Calculated properties

crystal	symmetry	theory	remark	ΔH$_{f}$ [eV atom⁻¹]
orthorhombic In$_{2}$BaSe$_{2}$Te$_{2}$	Cccm	r2SCAN+D3(BJ)-ATM	-	-1.1
orthorhombic calcium zinc oxide CaZn$_{2}$O$_{3}$	Immm	r2SCAN+D3(BJ)	doubtful: it includes the strain energy of another functional's geometry	-2.1
tetragonal Sn-Pb compound Sn$_{4}$Pb	I4/m	r2SCAN+rVV10	doubtful: it includes the strain energy of another functional's geometry	0.1
tetragonal GaNaSiO$_{4}$	I-4	MACE-MPA-0 (machine-learned potential)	-	-2.5